Simulation summary

We ran PBEsol on the (10-10) surface plane of Ti2CO (space group R-3m) (5.2 Å film) and found that its surface energy is 3.15 J/m².